[PBE] LiAsSe2 [R-3m]: heat of formation = -0.54 eV atom⁻¹
[PBE] NbAg [Cmmm]: heat of formation = 0.25 eV atom⁻¹
[optB88-vdW] CdPTe3 [C2/m]: heat of formation = -0.05 eV atom⁻¹
[PBE+D3(BJ)] VInP2Br2 [Pm]: heat of formation = -0.30 eV atom⁻¹
[PBE+D4] GaAlIn3P5 [Cm] (remark: doubtful: it includes the strain energy of another functional's geometry): heat of formation = -0.29 eV atom⁻¹
[PBE] Ti2AuCuSi4 [P-4m2] (remark: doubtful: it includes the strain energy of another functional's geometry): heat of formation = -0.36 eV atom⁻¹
[PBE+U] Gd5Pd2Cd [I4/mcm]: heat of formation = -0.49 eV atom⁻¹
[PBEsol] Al3Ga2P2As3 [Imm2]: heat of formation = -0.42 eV atom⁻¹
[RPBE] Sn3Ge5 [Cm] (remark: doubtful: it includes the strain energy of another functional's geometry): heat of formation = 0.06 eV atom⁻¹
[PBE] GaAlP2 [P-4m2]: heat of formation = -0.52 eV atom⁻¹
[PBEsol] AlInSb2 [P-4m2]: heat of formation = -0.08 eV atom⁻¹
[r2SCAN+rVV10] SnCuAu2 [Pmm2] (remark: doubtful: it includes the strain energy of another functional's geometry): heat of formation = 0.00 eV atom⁻¹
[PBE+U] CoCdRbF5 [Imma]: heat of formation = -2.48 eV atom⁻¹
[SevenNet-0 (machine-learned potential)] SnGeS3Se [Ima2]: heat of formation = -0.30 eV atom⁻¹
[PBE+D3(BJ)] InBP2 [P3m1]: heat of formation = 0.25 eV atom⁻¹
[SevenNet-l3i5 (machine-learned potential)] Mo2SSe3 [P-3m1] (remark: doubtful: it includes the strain energy of another functional's geometry): heat of formation = -0.70 eV atom⁻¹
[MACE-MPA-0 (machine-learned potential)] Zn4SeSTe2 [P2/m]: heat of formation = -0.30 eV atom⁻¹
[PET-OMAD-S (machine-learned potential)] InBSb2 [R3m]: heat of formation = 0.41 eV atom⁻¹
[PBE] SnAl2O5 [Cmcm] (remark: doubtful: it includes the strain energy of another functional's geometry): heat of formation = -2.32 eV atom⁻¹
[LDA] LaYAl2O6 [I-42m] (remark: doubtful: it includes the strain energy of another functional's geometry): heat of formation = -3.66 eV atom⁻¹
[PET-MAD-S 1.6 (machine-learned potential)] TiSSe [P3m1] (remark: doubtful: it includes the strain energy of another functional's geometry): heat of formation = -1.40 eV atom⁻¹
[r2SCAN+SOC] WGeSi [I4mm] (remark: doubtful: it includes the strain energy of another functional's geometry): heat of formation = -0.04 eV atom⁻¹
[PET-MAD-S 1.6 (machine-learned potential)] Hf2Ba2P3I3 [P-6m2]: heat of formation = -1.15 eV atom⁻¹
[PBEsol] VTaC2 [P-6m2]: heat of formation = -0.35 eV atom⁻¹